compound  symmetry  system  experiment  theory  remark  result
PbSi6C5Ge2  R3m  -  -  PBEsol  -  DOS within ~0.4 eV of EF 0.147 states/eV per atom
tetragonal SnCdSe2  P4mm, #99  -  -  r2SCAN+rVV10  -  volumetric mass density 5.935 g/cm³; mean distance to the closest neighbouring atom 2.742 angstrom; lattice parameter a 5.213 angstrom; unit-cell edge length c 4.006 angstrom; average Se-site bond length (4 nearest neighbors) 2.800 angstrom
TiAu2  I4/mmm  +0.8% biaxial strain in the (001) plane  -  PBE  -  DOS within ~0.2 eV of EF 0.570 states/eV per atom; average Fermi velocity 2.154 10⁵ m/s; spin polarisation of the electronic states near the Fermi level 40.02 %; maximum local spin moment 0.255 μB
orthorhombic WTaN2  Imm2, #44  -  -  SCAN  doubtful: it includes the strain energy of another functional's geometry  formation energy from the elements -0.72 eV/atom
hexagonal Gd2O3  P-3m1  -  Gd2O3 (Ia-3): formation enthalpy = -1826.9 kJ/mol, or -3.7869 eV/atom (298.15 K)  PBEsol  -  formation energy from the elements -3.56 eV/atom
hexagonal Nb3Te4  P63/m, #176  -  -  PBEsol  -  DOS within ~0.4 eV of EF 0.422 states/eV per atom
Cd2Sn2S3Te  -  atomically thin sheet  -  LDA  doubtful: it includes the strain energy of another functional's geometry  formation energy from the elements -0.30 eV/atom
rhombohedral TiMg2SiO6  R3, #146  -  -  r2SCAN  -  lattice parameter a 4.915 angstrom; unit-cell edge length c 13.55 angstrom; volumetric mass density 3.876 g/cm³; mean distance to the closest neighbouring atom 1.854 angstrom; d_min(Mg–first shell) 2.017 angstrom; maximum first-shell bond length around magnesium 2.161 angstrom
orthorhombic Pd3CoHf2Si4  C222, #21  -  -  PBE  -  formation energy from the elements -0.69 eV/atom
monoclinic SnPbSTe  C2/m, #12  under uniaxial strain of -1% in the [010] direction  -  revTPSS  doubtful: the gap is so narrow that the bands may be crossed or inverted  calculated minimum direct band gap 0.118 eV
Cs2KInI6  Fm-3m  +1.2% biaxial strain in the (001) plane  -  r2SCAN  -  average volume per atom 49.8 Å^3/atom
orthorhombic AuMg6Sb  Amm2, #38  lattice fixed to that of Mg6CuSb  -  r2SCAN  -  mean distance to the closest neighbouring atom 2.842 angstrom; average Au-site bond length (8 nearest neighbors) 2.880 angstrom
orthorhombic Sn2NiPd  Pmn21, #31  -  -  LDA  -  density of states at the Fermi energy 0.260 states/eV per atom
K4ZnP2  R-3m  -  -  PBEsol  doubtful  total (electronic + ionic) dielectric constant 8.5
hexagonal lanthanum oxide  P-3m1, #164  under uniaxial strain of -2% in the [0001] direction  unstrained La2O3 (P-3m1): static permittivity = 30 (approximate)  PBE  -  total (electronic + ionic) dielectric constant 30.5
GeZn3O4  P3m1  -  -  MACE-MPA-0 (machine-learned potential)  -  average volume per atom 13.5 Å^3/atom